Simulation summary

## amorphous Ta2O5 with 4.7 OH per nm², tricarbonyl(1,3-cyclohexadiene)ruthenium adsorbed, 1.27 nm² cell
transition-state theory on HSE06-D3(BJ)//r²SCAN+rVV10 results
remark: not checked against measurements; one patch of a glass that a learned potential made; the slab has a lower form
Arrhenius activation energy of molecular desorption at 250 °C: 1.18 eV
lg(k_des/s⁻¹), molecular desorption, T = 150 °C: 4.2
lg(k_des/s⁻¹), molecular desorption, T = 250 °C: 6.9
lg(k_des/s⁻¹), molecular desorption, T = 350 °C: 8.7
lg(k_des/s⁻¹), molecular desorption, T = 450 °C: 10.0

## CoSi2(111) without adsorbates, its outer trilayer consisting of one Co plane between two Si planes, C atom (bonded to 3 H and C; one of 2 alike) of intact adsorbed HNEt2, adsorbate coverage of 0.91 per nm²
r²SCAN on r²SCAN+rVV10 geometries results
remark: the hole is probably overscreened in this small cell
Q_Bader of C (final state, incl. core-hole charge): -1.13 e
Bader electrons gained by the adsorbate upon core-hole creation (overestimates the charge transfer): 0.28

## adsorbed CF4 on a bare monoclinic HfO2 (-111) surface, not dissociated, surface concentration 0.76E14 cm-2
ωB97M-V//r²SCAN+rVV10 results
remark: not checked against measurements
adsorbate binding energy Eb (more negative = stronger binding): -0.42 eV

## W at the Σ3 (112)[1-10] symmetric tilt grain boundary in bcc Mo, one solute atom per 0.73 nm²
RPBE results
remark: only its sign in r2SCAN was checked against measurements
change in ideal work of separation per segregant atom, Rice-Wang thermodynamic model, segregant at its most favourable site on either fracture surface (negative if embrittling): 0.00 eV

## formation of adsorbed Cp and SiH3 from adsorbed cyclo[CH(SiH3)CHCHCHCH] on silicon-terminated hexagonal MoSi2(10-11)
rev-vdW-DF2 results
remark: the surface itself rearranges
stretched Si-C bond length in the TS geometry (bond breaking): 2.38 Å
TS imaginary mode frequency with a frozen slab (absolute value): 316 cm-1
net Bader charge on the adsorbate in the activated complex: -0.93 e
ZPVE correction to the forward barrier height: -0.10 eV

## interstitial H atom in the vicinity of the a-Al2O3/a-InGaZn4O7 interface, site in a-Al2O3 at 4.5 Å from interface no. 1, bound to 1 O in the +1 state and to 2 Al in the -1 state
TASK results
remark: one site in one model; the same calculation in HSE06 missed its lab check
effective correlation energy U_eff at charge state 0: -4.10 eV

## SiCl4/a-Al2O3 (7.2 F nm⁻²), not dissociated, surface concentration 0.90E14 cm-2
r²SCAN+rVV10 results
remark: one small patch, and a learned potential made the glass; the surface is metastable, as it has a lower form
distortion energy of the surface on adsorption: 0.08 eV
molecular deformation energy on adsorption: 0.03 eV
adsorbate-slab interaction energy, excluding deformation energies: -0.72 eV
non-local van der Waals contribution to the adsorption energy: -0.33 eV
change in zero-point vibrational energy on adsorption: 0.02 eV
largest harmonic wavenumber of the adsorbed species: 640 cm-1

## Pca2_1 Hf0.5Zr0.5O2 (111) slab in vacuum (8 cation layers), polar axis c, Hf and Zr in alternate planes, in-plane lattice relaxed, with areas as cut, bare
r²SCAN+rVV10 results
remark: not checked against measurements
lower principal in-plane strain from the bulk's lattice (positive if tensile): -0.70 %
higher principal in-plane strain from the bulk's lattice (positive if tensile): -0.46 %

## wurtzite aluminium nitride (P6_3mc), Pd replacing Al (Pd_Al), energetically preferred configuration in each charge state
hybrid DFT (HSE06) results
remark: not checked against measurements
acceptor ionization energy (0/-1): 2.52 eV
d(ET − EV)/dp, 0/-1 level: 9 meV/GPa
pressure coefficient of the (0/-1) transition level relative to the conduction band, as depth below the CBM: 35 meV/GPa

## SiO2 (amorphous, dried, strained and exposed Si, free OH: 1.4/nm²), C atom (bonded to 3 H and N; one of 3 alike) of intact adsorbed NMe3, adsorbate coverage of 0.69 per nm²
PBEsol ΔSCF on r²SCAN+rVV10 geometries results
remark: not checked against measurements; one small patch, and a learned potential made the glass; the surface is metastable, as it has a lower form
core-level C 1s binding-energy shift (relative to C bonded to 3 H and N in gaseous NMe3): 1.02 eV

## hexagonal lanthanum sesquioxide (P-3m1), defect pair of N replacing O and H at an interstitial site (N_O–H_i), charge state 0, at the O site with 6 La neighbors at 2.73 Å
DFT (r2SCAN) results
remark: such values missed their lab check
initial-state O 1s core-level shift (CLS) in binding energy vs. pristine bulk, mean over 3 atoms 2.8 Å from the defect centre: 0.00 eV
initial-state O 1s core-level shift (CLS) in binding energy vs. pristine bulk, mean over 3 atoms 3.5 Å from the defect centre: -0.02 eV
initial-state O 1s core-level shift (CLS) in binding energy vs. pristine bulk, mean over 2 atoms 4.2 Å from the defect centre: 0.01 eV
initial-state O 1s core-level shift (CLS) in binding energy vs. pristine bulk, mean over 3 atoms 4.9 Å from the defect centre: 0.05 eV

## NH2/NH-terminated amorphous Si3N4 (4.3 NH2/nm², 4.3 NH/nm²), reaction Mo(CO)6 → Mo(CO)5* + CO at a full inhibitor layer of hexafluoroacetylacetone (enol) (bound by Hhfac + NH2* → C5HO2F6* + NH3; 1.7 per nm²), lateral cell area 1.16 nm², under 10 Pa of gas
transition-state theory on r²SCAN+rVV10 results
remark: not checked against measurements; its edge-sharing tetrahedra may be unusually reactive; one patch of a glass that a learned potential made; the slab has a lower form; with estimated vibrations
log10 of the first-order pre-exponential factor for reaction of the adsorbed species in s⁻¹ at 250 °C: 12.2
log10(k/s⁻¹) from the adsorbed state at 250 °C: -7.3

## Ag single atom + V_Se(top) + V_Se(bottom), same column, in free-standing 1H-WSe2 monolayer, activated state for permeation through the membrane
r²SCAN+rVV10 results
normal distance to the central plane of the 2D layer: 0.00 Å
atoms-in-molecules (AIM) charge on Ag: -0.24 e
Ag magnetic moment (Hirshfeld): 0.04 Bohr magnetons
net magnetic moment (spin): 1 Bohr magnetons
minimum Ag–W distance: 2.54 Å
distortion energy of the sheet: 4.03 eV

## amorphous-phase InGaZnO4, Ga atom (bonded to 4 O; to 5 O without the defect; 3.98 Å from the defect) at an O vacancy holding two H (charge 0; as two H on metals; the missing O was bonded to 3 In and 1 Zn; nearest metals In at 1.8 Å, Zn at 2.0 Å, In at 2.2 Å, In at 2.6 Å and Ga at 3.5 Å)
LAK on r²SCAN geometries results
remark: such values missed their lab check; a learned potential made the glass; includes a lasting rearrangement of the glass; the sign means little, as η is near 1
quadrupole interaction constant C_Q of the ⁷¹Ga nucleus: -19.6 MHz

## one Ir atom on free-standing pristine monolayer 1T-SnS2
HSE06+rVV10 on r²SCAN+rVV10 geometries results
remark: not checked against measurements
penetration barrier through the sheet from the landing site: 1.69 eV

## gas-phase dissociative ionization e⁻ + HfCpF2 → HfCpF + F⁺ + 2 e⁻
ωB97M-V//ωB97X-D3(BJ) results
remark: not checked against measurements; spin-contaminated
thermochemical threshold at 0 K: 24.12 eV

## fivefold site on the (100) surface of ScF3, reaction Sc(HCOO)2* + F* + HCOOH(g) → Sc(HCOO)3* + HF(g) at a top Sc atom (originally bonded to 5 F), lateral cell area of 1.62 nm²
r²SCAN+rVV10 results
remark: not checked against measurements; a state may be metastable
reaction energy of the ligand's uptake: 0.09 eV

## Si vacancy with added H near the interface of HfO2/SiO2 on Si0.75Ge0.25(001) strained to Si, Si0.75Ge0.25 side, 3.1 Å from interface 1, i.e. the upper (001) face of Si0.75Ge0.25 meeting SiO2
hybrid DFT (HSE06) results
remark: one site in one model
net spin moment of the cell at charge -4: 1 Bohr magnetons
nearest-neighbor distance of the H atom, to Si, charge state -4: 1.489 Å
partial charge of the hydrogen atom from intrinsic atomic orbitals, charge state -4: -0.06 e
largest local magnetic moment by Hirshfeld analysis, on Si, charge state -4: 0.23 Bohr magnetons

## amorphous form of HfF4, ligand transfer F* + AlCl(CH3)2 → Cl* + AlF(CH3)2, which hands Cl to a top Hf atom (originally bonded to 6 F), lateral cell area of 1.39 nm²
ωB97M-V//r²SCAN+rVV10 results
remark: not checked against measurements; a ligand has nearly transferred in the adsorbed state; one site of one small amorphous model
adsorption energy before reaction (negative if bound): -1.83 eV

## amorphous indium gallium zinc oxide (In:Ga:Zn = 2:1:3 in atomic ratio) with interstitial hydrogen, average over samples, Fermi energy at the conduction band bottom, with respect to ½H2
DD-PBE0 results
remark: a learned potential made the glass; the activation energy is too high, to judge by measurements
formation plus migration energy for long-range diffusion, from the lowest-energy site, charge state +1: 0.43 eV

## rutile germanium(IV) oxide (P4_2/mnm), Al replacing Ge (Al_Ge), charge -1, atom: Ge with 6 O at 1.85 to 1.91 Å, 2.8 Å from the defect
r²SCAN ΔSCF results
remark: such values missed their lab check
Ge 2p core-electron binding energy shift (ΔCEBE) relative to the pristine lattice: -0.42 eV
Ge 2p initial-state CLS vs. defect-free bulk: -0.45 eV
final-state relaxation contribution to the Ge 2p BE shift from the perfect-lattice value: 0.03 eV

## Cs–Ta pair (neutral atoms, isolated), lowest-energy electronic state found
scalar-relativistic r²SCAN results
energy separation of the two lowest-lying electronic configurations found at an internuclear distance of 0.45 Å: 0.66 eV
energy separation of the two lowest-lying electronic configurations found at an internuclear distance of 0.6 Å: 0.84 eV
energy separation of the two lowest-lying electronic configurations found at an internuclear distance of 0.7 Å: 0.53 eV
energy separation of the two lowest-lying electronic configurations found at an internuclear distance of 0.8 Å: 0.89 eV
energy separation of the two lowest-lying electronic configurations found at an internuclear distance of 0.9 Å: 0.90 eV
energy separation of the two lowest-lying electronic configurations found at an internuclear distance of 1 Å: 0.88 eV

## gas-phase ion-pair formation e⁻ + InCl3(PMe3) → InCl3⁻ + PMe3⁺ + e⁻
PBE0-D3(BJ)//ωB97X-D3(BJ) results
remark: not checked against measurements
thermochemical threshold at 0 K: 6.72 eV

## clean W(110) surface, reaction Mo(PhEt)2 → C16H19Mo* + H* (by C-H scission; Mo(PhEt)2 = bis(ethylbenzene)molybdenum) at a full inhibitor layer of (dimethylamino)trimethylsilane (bound by SiMe3(NMe2) → SiC5H14N* + ½ H2; 2.0 per nm²), less one molecule per cell,, lateral cell area: 1.48 nm²
rev-vdW-DF2//r²SCAN+rVV10 results
remark: not checked against measurements; a structure isn't fully relaxed
ETS − E(separated reactants): -1.91 eV
inhibitor-induced shift in transition-state energy (inhibited minus uninhibited surface, each at its best site): 1.34 eV
energy change of reaction from isolated reactants to adsorbed products: -2.86 eV

## aqueous [Co(C2H2N3)(H2O)5]⁺, octahedral, quartet, ligand bound by 1 ring N; ligand, in any protonation state: 1,2,3-triazole
B3LYP-D4/C-PCM with 12 explicit outer waters results
avg. d(Co–N_ring): 2.103 Å
average cobalt–water bond length: 2.152 Å
count of donated hydrogen bonds to outer-sphere water: 9
number of H-bonds accepted by the solute from the outer waters: 6

## O2/Cu2O(111) adsorption system with a bare substrate, not dissociated, surface concentration 0.81E14 cm-2
r²SCAN+rVV10 results
adsorbate charge state from Bader charge analysis (net charge, electron gain negative): -0.79 e
vacuum level shift ΔE_vac due to adsorption: 0.34 eV
absolute Hirshfeld spin moment of the adsorbate: 0.87 Bohr magnetons

## c-elemental silicon, Sr substitutional (Sr_Si)
DD-RSH-CAM results
remark: a charge may not be stable
charge-state transition level (-1/-2) referenced to the VBM: 1.06 eV
charge-state transition level (-1/-2) under the CBM: 0.02 eV

## wurtzite GaN co-doped with Zn (16.7% of cation sites) and Sn (16.7% of cation sites), single-domain, fully relaxed Ga32Zn8Sn8N48 supercell, one special quasi-random structure
DFT (r2SCAN) results
remark: not checked against measurements
33 component of the piezoelectric stress tensor e: 0.87 C/m²
31 component of the piezoelectric stress tensor e: -0.46 C/m²
15 component of the piezoelectric stress tensor e: -0.31 C/m²
thin-film piezoelectric stress constant e31,f (clamped): -0.70 C/m²

## GaN (P63mc) at a doping level of 1.2×10²¹ cm⁻³ (2.78% substitution of Ga by Zn), periodic charge-neutral doping, pristine r2SCAN lattice constants, SOC not included
LAK on r²SCAN geometries results
remark: the same calculation in HSE06 missed its lab check; the mass is rough, as the band is strongly mixed
hole optical effective mass: 1.55 mₑ
unscreened free-carrier plasma energy: 1.04 eV

## ZrO2, tetragonal, S.G. P42/nmc, cation sites 3.12% Ba and 6.25% Nb, unstressed, disorder represented by a single Zr29Nb2BaO64 quasirandom cell
r²SCAN+rVV10 results
remark: not checked against measurements; the tetragonal cell is distorted, and is tetragonal only on average; the cell is held, and may deform if free
average high-frequency dielectric constant ε∞: 5.14

## NiAl3 (Pnma), native Al interstitial (Al_i)
PBEsol + transition-state theory with r²SCAN vibrations results
remark: the same calculation in r2SCAN missed its lab check on diffusion in compounds; its lowest form is Al on Ni's site plus Ni interstitial
log10(D_defect,b / cm² s⁻¹) at 300 °C: -6.2

## gaseous Ru(acac)2, name: bis(acetylacetonato)ruthenium
ωB97X-D3(BJ) results
stockholder (Hirshfeld) charge on Ru: 0.45 e
Hirshfeld charge on each acetylacetonato ligand: -0.23 e
Hirshfeld spin on Ru: 1.84
Hirshfeld spin population on each acetylacetonato ligand: 0.08